Simulation summary

formula & case & theory & remark & mean optical permittivity \\
\hline
magnesium and tantalum co-doped tetragonal-phase ZrO$_{2}$ (P42/nmc), at 6.25% and 12.5% of cation sites, respectively & σ = 0, single SQS configuration, Zr$_{26}$Ta$_{4}$Mg$_{2}$O$_{64}$ & LDA & not checked against measurements & 5.55 \\
P21/c HfO$_{2}$ with 6.25% of the cations replaced by Ag, charge-balanced by O vacancies at 4.69% site concentration & σ = 0, single SQS configuration, Hf$_{30}$Ag$_{2}$O$_{61}$ & r²SCAN & not checked against measurements & 4.54 \\
polar orthorhombic (Pca21) HfO2 with Se on 1.56% of the anion sites & stress-free, Hf32O63Se cell & r²SCAN+rVV10 & not checked against measurements & 4.86 \\
t-ZrO$_{2}$:Na (P42/nmc) with 6.25% Na on the cation sublattice and 4.69% charge-compensating V_O on the O sublattice & σ = 0, single SQS configuration, Zr$_{30}$Na$_{2}$O$_{61}$ & GGA-PBEsol & not checked against measurements & 5.35 \\
tetragonal HfO$_{2}$:S (P42/nmc), 3.12% anion-site substitution & σ = 0, Hf$_{32}$O$_{62}$S$_{2}$ supercell & r²SCAN+rVV10 & not checked against measurements; the tetragonal cell is distorted, and is tetragonal only on average & 4.90 \\
ZrO$_{2}$ (polar orthorhombic, No. 29) doped with Y on 3.12% of cation sites and Cl on 1.56% of anion sites & σ = 0, single SQS configuration, Zr$_{31}$YO$_{63}$Cl & r²SCAN+rVV10 & not checked against measurements & 5.06 \\
Si- and Ce-codoped o-Hf$_{0.5}$Zr$_{0.5}$O$_{2}$ (Pca2₁), Si at 3.12% and Ce at 3.12% of the cation sublattice & σ = 0, single SQS configuration, Hf$_{15}$Zr$_{15}$SiCeO$_{64}$ & GGA-PBEsol & not checked against measurements & 5.39 \\
t-phase Hf$_{0.5}$Zr$_{0.5}$O$_{2}$ (P42/nmc) doped with 3.12% La (cation-site basis) and 1.56% H (anion-site basis) & σ = 0, single SQS configuration, Zr$_{16}$Hf$_{15}$LaO$_{63}$H & r²SCAN & not checked against measurements & 4.90 \\
aluminum and tungsten co-doped HfO$_{2}$, monoclinic P21/c polymorph, 6.25% and 3.12% of cation sites respectively & σ = 0, single SQS configuration, Hf$_{29}$Al$_{2}$WO$_{64}$ & r²SCAN & not checked against measurements & 4.55 \\
magnesium and molybdenum co-doped tetragonal-phase HfO$_{2}$ (P42/nmc), at 6.25% and 6.25% of cation sites, respectively & σ = 0, single SQS configuration, Hf$_{28}$Mg$_{2}$Mo$_{2}$O$_{64}$ & LDA & not checked against measurements; the tetragonal cell is distorted, and is tetragonal only on average & 5.34 \\
vacancy-compensated Ca-doped Pca2₁ Hf$_{0.75}$Zr$_{0.25}$O$_{2}$, Ca on 6.25% of cation sites and vacancies on 3.12% of O sites & σ = 0, single SQS configuration, Hf$_{23}$Zr$_{7}$Ca$_{2}$O$_{62}$ & GGA-PBEsol & not checked against measurements & 5.08 \\